[r2SCAN + Landauer transport] Mn guest atoms at the symmetric (20-21)[1-210] tilt boundary of hcp Ru, substitutional solute on the Ru site, 4.18 atoms nm⁻² (remark: this method missed its lab check on pure metals' clean boundaries; what a magnetic solute adds depends strongly on the functional; may not be converged): change in specific resistance relative to the clean grain boundary = 0.202 fΩ m², specific resistance = 0.669 fΩ m², average electron reflection coefficient = 50.1 %, ballistic Landauer conductance per unit area = 0.7491 ×10¹⁵ S/m²
[PBEsol + Landauer transport] Al solute at the Σ5 (310)[001] STGB in bcc W, substitutional solute on the W site, 3.15 atoms nm⁻² (remark: the same calculation in r2SCAN missed its lab check on pure metals' clean boundaries; may not be converged): change in specific resistance relative to the clean grain boundary = 0.33 fΩ m², specific resistance = 1.36 fΩ m², average electron reflection coefficient = 56.5 %, ballistic Landauer conductance per unit area = 0.4145 ×10¹⁵ S/m²
[LAK + Landauer transport] Si-doped Σ9 (114)[1-10] symmetric tilt grain boundary in fcc Rh, substitutional solute on the Rh site, 0.82 atoms nm⁻² (remark: the same calculation in r2SCAN missed its lab check on pure metals' clean boundaries; may not be converged): change in specific resistance relative to the clean grain boundary = 0.014 fΩ m², specific resistance = 0.413 fΩ m², average electron reflection coefficient = 49.7 %, ballistic Landauer conductance per unit area = 1.204 ×10¹⁵ S/m²
[PBEsol + Landauer transport] Al replacing Ti at the (131) twin boundary of C54-type TiSi2, 2.74 solute atoms per nm², with a the shortest axis and c the longest (remark: the same calculation in r2SCAN missed its lab check on pure metals' clean boundaries; may not be converged): change in specific resistance relative to the clean grain boundary = 0.1 fΩ m², specific resistance = 2.02 fΩ m², average electron reflection coefficient = 55.7 %, ballistic Landauer conductance per unit area = 0.2758 ×10¹⁵ S/m²
[LAK + Landauer transport] Ta substituting for Cu at the (211) twin boundary of θ-CuAl2, boundary loaded with 1.36 solute atoms per nm² (remark: the same calculation in r2SCAN missed its lab check on pure metals' clean boundaries; may include another fault beside the boundary; a lower, rearranged form isn't counted; may not be converged): change in specific resistance relative to the clean grain boundary = 0.167 fΩ m², specific resistance = 1.12 fΩ m², average electron reflection coefficient = 51.0 %, ballistic Landauer conductance per unit area = 0.4570 ×10¹⁵ S/m²
[PBEsol + Landauer transport] Ta substituted on the Al site at the Al3Sc (L1₂) Σ11 (113)[1-10] symmetric tilt boundary, boundary loaded with 0.9 solute atoms per nm² (remark: the same calculation in r2SCAN missed its lab check on pure metals' clean boundaries; may not be converged): change in specific resistance relative to the clean grain boundary = -0.11 fΩ m², specific resistance = 1.61 fΩ m², average electron reflection coefficient = 48.0 %, ballistic Landauer conductance per unit area = 0.2986 ×10¹⁵ S/m²
[LAK + Landauer transport] interstitial O at the asymmetric 35.4° grain boundary (1 -4 1)/(-11 -4 5) (Σ27) in fcc Ir, site ranked 40 of 123 from the most stable by a learned potential, 1.06 solute atoms per nm² (remark: the same calculation in r2SCAN missed its lab check on pure metals' clean boundaries; the solute changed the boundary's structure): change in specific resistance relative to the clean grain boundary = 0.040 fΩ m², specific resistance = 0.689 fΩ m², mean electron reflectivity seen from the (1 -4 1) grain = 58.4 %, mean electron reflectivity seen from the (-11 -4 5) grain = 57.6 %, ballistic Landauer conductance per unit area = 0.8415 ×10¹⁵ S/m²
[LAK + Landauer transport] Cu-for-Ru substitution at the Σ7 [-111] (321) symmetrical tilt GB of RuAl (CsCl prototype), boundary loaded with 3.0 solute atoms per nm² (remark: the same calculation in r2SCAN missed its lab check on pure metals' clean boundaries; may not be converged): change in specific resistance relative to the clean grain boundary = -0.13 fΩ m², specific resistance = 1.05 fΩ m², average electron reflection coefficient = 58.8 %, ballistic Landauer conductance per unit area = 0.5609 ×10¹⁵ S/m²